Calculations on mobile electrons in ScNb₃(PO₄)₆ (R3) with r²SCAN + spin-orbit coupling (remark: The electrons are so heavy that they may hop rather than move in bands, which the calculation assumes) yield a Seebeck coefficient S at T = 900 K and doping concentration 1e+18 cm⁻³ of -797 μV/K, a Seebeck coefficient S at T = 900 K and doping concentration 1e+19 cm⁻³ of -599 μV/K, a Seebeck coefficient S at T = 900 K and doping concentration 1e+20 cm⁻³ of -400 μV/K and a Seebeck coefficient S at T = 900 K and doping concentration 1e+21 cm⁻³ of -199 μV/K. With r2SCAN meta-GGA, we obtain for Ni₃B (Pnma) a phonon cutoff frequency of 654 cm-1, a centroid of the phonon DOS of 288 cm-1, a Debye temperature θD from the average phonon frequency of 552 K, a widest phononic band gap of 128 cm-1, a zero-point energy correction of 53.5 meV atom⁻¹ and a specific heat at constant volume at 298 K of 0.446 J g⁻¹ K⁻¹. Calculations on Ca₂FeTaO₆ (P2₁/c) (at 300 kelvin) with r²SCAN+U yield a κ_lat of 5.1 W/mK, a κL (isotopically pure) of 5.1 W/mK, a lattice thermal conductivity of a polycrystal with 100 nm grains of 3.8 W/mK, a thermal diffusivity due to phonons of 1.8 mm²/s, a heat capacity at constant volume (Cv) of 2.80 MJ/(m³ K) and an anharmonic linewidth/frequency (heat-capacity-weighted, %) of 2.2. Calculations on LaYGa₂O₆ (Pmc2₁) with r2SCAN meta-GGA yield a highest infrared-active longitudinal optical mode frequency of 680 cm-1. Calculations on FeCr2Se4 (C2/m) with r²SCAN and PBEsol+U yield a static k value of 20. With r²SCAN + spin-orbit coupling, we obtain for Sr₂PdTiO₆ (I4/m) (remark: The undoped crystal's own electrons and holes change the coefficient by 10 μV/K or more up to 10¹⁸ per cm³ at 600 K and up to 10¹⁹ at 900 K, and the second set's often at heavier doping and lower temperature too. Those values, of which some even have their sign reversed, hang on the gap, and on giving electrons and holes the same relaxation time. r2SCAN usually makes a gap too narrow. HSE06 gives these bands a gap of 2.27 eV) a 600 K conductivity-to-relaxation-time ratio (undoped) of 0.0019 ×10¹⁸ per Ω m s and a 900 K conductivity-to-relaxation-time ratio (undoped) of 0.088 ×10¹⁸ per Ω m s. Calculations on hexagonal Al₄SiC₄ with r²SCAN + spin-orbit coupling yield a Seebeck tensor component Saa at 900 K without doping of -580 μV/K. With r2SCAN meta-GGA, we obtain for CuInZrSe₃ (Cmcm) a phonon cutoff frequency of 244 cm-1, a frequency of the highest longitudinal optical (LO) mode at the Γ point of 244 cm-1, a centroid of the phonon DOS of 121 cm-1, a Debye temperature θD from the average phonon frequency of 233 K, a widest phononic band gap of 0 cm-1 and a zero-point energy correction of 22.6 meV atom⁻¹. With HSE06 + spin-orbit coupling, we obtain for hole-type charge carriers in CaPb₃ (Pm3̄m) a maximum PF/τ at 300 K of 0.27 ×10¹⁰ W/(m K² s), a maximum PF/τ at 600 K of 2.4 ×10¹⁰ W/(m K² s) and a maximum PF/τ at 900 K of 3.1 ×10¹⁰ W/(m K² s). With r²SCAN+rVV10, we obtain for Cd2Sn2As3P (C2) (at 600 K) a percentage ratio of third-order to harmonic forces under classical thermal sampling of 26, a 100 × τ_4ph⁻¹/τ_total⁻¹ for heat-carrying modes of 29 and a percentage of lattice thermal conductivity from wave-like tunnelling of 3. With r2SCAN meta-GGA, we obtain for AgTaWO₆ (R3) (at 600 kelvin) a κL along a of 2.7 W/mK, a lattice thermal conductivity along the b axis of 2.7 W/mK and a κ_lat (c axis) of 2.7 W/mK. With r2SCAN meta-GGA, we obtain for Ba(BF₄)₂ (C2/m) an average linear coefficient of thermal expansion (CTE) at 100 K of 19.9 ppm/K, an average linear coefficient of thermal expansion (CTE) at 200 K of 24.0 ppm/K, an average linear coefficient of thermal expansion (CTE) at 300 K of 25.0 ppm/K and an average linear coefficient of thermal expansion (CTE) at 400 K of 26.0 ppm/K. With HSE06 hybrid DFT, we obtain for CrSBr (Pmmn) an electronic contribution to the dielectric constant of 6.40, a refractive index n of 2.53, a birefringence of 0.697, a normal-incidence reflectance below the band gap of 0.188 and an electronic contribution to the polarizability of 10.2 Å³ per formula unit. With r²SCAN+U and HSE06, we obtain for LaMoO₄ (I4₁/a) a wavenumber of the most intense infrared band of 661 cm-1, a maximum IR mode intensity of 3320 km/mol, a total infrared intensity of 6692 km/mol and a highest infrared-active longitudinal optical mode frequency of 830 cm-1. With r2SCAN meta-GGA, we obtain for Ca₃AlN₃ (Cmce) (at 300 kelvin) a percentage ratio of third-order to harmonic forces under classical thermal sampling of 15, a 100 × τ_4ph⁻¹/τ_total⁻¹ for heat-carrying modes of 7 and a percentage of lattice thermal conductivity from wave-like tunnelling of 16. With r2SCAN meta-GGA, we obtain for ScCu₂Si₂ (I4/mmm) a total e–ph coupling constant of 0.17, a Σλ_ν/λ for the three lowest phonon branches (ν = 1–3) of 24 %, a critical temperature for superconductivity of 0.00 K, an anisotropic superconducting transition temperature of 0.00 K, a renormalized Sommerfeld coefficient γ0(1 + λep) of 2.8 mJ/(K² mol of formula units) and a sum of the spin-up and spin-down DOS at the Fermi energy of 0.20 per eV per atom. With r²SCAN+rVV10, we obtain for CsInAl₂I₈ (R3̄) (remark: without LO-TO splitting) a top zone-centre optical mode of 350 cm-1. Calculations on hole-type charge carriers in BaScSe₂F (P4/mmm) with r²SCAN + spin-orbit coupling yield a Seebeck coefficient S at T = 900 K and doping concentration 1e+18 cm⁻³ of 613 μV/K, a Seebeck coefficient S at T = 900 K and doping concentration 1e+19 cm⁻³ of 417 μV/K, a Seebeck coefficient S at T = 900 K and doping concentration 1e+20 cm⁻³ of 238 μV/K and a Seebeck coefficient S at T = 900 K and doping concentration 1e+21 cm⁻³ of 129 μV/K. Calculations on hole-type charge carriers in rhombohedral double perovskite Ba₂BiSbO₆ with r²SCAN + spin-orbit coupling yield a Seebeck coefficient S at T = 300 K and doping concentration 1e+18 cm⁻³ of 635 μV/K, a Seebeck coefficient S at T = 300 K and doping concentration 1e+19 cm⁻³ of 437 μV/K, a Seebeck coefficient S at T = 300 K and doping concentration 1e+20 cm⁻³ of 244 μV/K and a Seebeck coefficient S at T = 300 K and doping concentration 1e+21 cm⁻³ of 74 μV/K. With r2SCAN meta-GGA, we obtain for LaPd4In2 (I4/mmm) a total e–ph coupling constant of 0.38, a Σλ_ν/λ for the three lowest phonon branches (ν = 1–3) of 25 %, a critical temperature for superconductivity of 0.13 K, an anisotropic superconducting transition temperature of 0.17 K, a Tc (McMillan) of 0.15 K and a Tc (Allen-Dynes) of 0.15 K. With r2SCAN meta-GGA, we obtain for SrNb2F11 (Ibam) (remark: has imaginary modes; without LO-TO splitting) a top zone-centre optical mode of 641 cm-1. With HSE06 + spin-orbit coupling, we obtain for SrMgSn (Pnma) an intrinsic Seebeck coefficient at 300 K of -21 μV/K, an intrinsic Seebeck coefficient at 600 K of -43 μV/K and an intrinsic Seebeck coefficient at 900 K of -49 μV/K. With r²SCAN+rVV10, we obtain for CuSbAs₂ (I4̄2d) (at 300 kelvin) a κL along a of 10 W/mK, a lattice thermal conductivity along the b axis of 10 W/mK and a κ_lat (c axis) of 9.6 W/mK. With HSE06 + spin-orbit coupling, we obtain for electrons in MgTi4(PO4)6 (R-3) (remark: The electrons are so heavy that they may hop rather than move in bands, which the calculation assumes) a Seebeck coefficient S at T = 300 K and doping concentration 1e+18 cm⁻³ of -763 μV/K, a Seebeck coefficient S at T = 300 K and doping concentration 1e+19 cm⁻³ of -564 μV/K, a Seebeck coefficient S at T = 300 K and doping concentration 1e+20 cm⁻³ of -366 μV/K and a Seebeck coefficient S at T = 300 K and doping concentration 1e+21 cm⁻³ of -168 μV/K. With r²SCAN + spin-orbit coupling, we obtain for holes in LiBa2AlS4 (P21/m) a maximum PF/τ at 300 K of 10 ×10¹⁰ W/(m K² s), a maximum PF/τ at 600 K of 20 ×10¹⁰ W/(m K² s) and a maximum PF/τ at 900 K of 29 ×10¹⁰ W/(m K² s). Calculations on Sm₂O₂(CN₂) (P3̄m1) with r2SCAN meta-GGA yield a highest infrared-active longitudinal optical mode frequency of 2214 cm-1. Calculations on AlAsTe (Pca2₁) (at 300 kelvin) with r2SCAN meta-GGA yield a percentage ratio of third-order to harmonic forces under classical thermal sampling of 16, a 100 × τ_4ph⁻¹/τ_total⁻¹ for heat-carrying modes of 9 and a percentage of lattice thermal conductivity from wave-like tunnelling of 2. Calculations on SeS2 (C2) with r²SCAN+rVV10 and r²SCAN yield a maximum effective transverse piezoelectric coefficient e31,f of 0.61 C/m2 and a largest piezoelectric energy harvesting (PEH) figure of merit of 5.0 GPa. Calculations on CaPdPt₂O₆ (Cmmm) (at 600 kelvin) with r2SCAN meta-GGA yield a median phonon MFP for thermal transport of 69 nm, a median heat-carrier speed of 3.1 km s⁻¹ and a median phonon lifetime (heat-carrying modes) of 17 ps. With r2SCAN meta-GGA, we obtain for Zn2PdO4 (P4122) a lattice vibrational free energy at 50 K of 66 meV atom⁻¹, a lattice vibrational free energy at 100 K of 65 meV atom⁻¹, a lattice vibrational free energy at 200 K of 56 meV atom⁻¹, a lattice vibrational free energy at 298 K of 40 meV atom⁻¹, a lattice vibrational free energy at 600 K of -44 meV atom⁻¹ and a lattice vibrational free energy at 1000 K of -212 meV atom⁻¹. With r²SCAN+rVV10 and r²SCAN, we obtain for AlPSe₃S (P1) a longitudinal piezoelectric e constant maximised over direction of 0.13 C/m2, a largest longitudinal piezoelectric charge coefficient of 3.1 pC/N, a maximum shear piezoelectric coefficient d of 10.5 pC/N, a hydrostatic charge coefficient dh (absolute value) of 2.0 pC/N, a maximum longitudinal piezoelectric voltage coefficient g33* of 44.3 mV m/N and a maximum thickness-mode electromechanical coupling coefficient k_t² of 0.3 %. With r2SCAN meta-GGA, we obtain for AgAuAl₂O₄ (P6̄m2) a lattice vibrational free energy at 50 K of 72 meV atom⁻¹, a lattice vibrational free energy at 100 K of 70 meV atom⁻¹, a lattice vibrational free energy at 200 K of 62 meV atom⁻¹, a lattice vibrational free energy at 298 K of 46 meV atom⁻¹, a lattice vibrational free energy at 600 K of -35 meV atom⁻¹ and a lattice vibrational free energy at 1000 K of -198 meV atom⁻¹.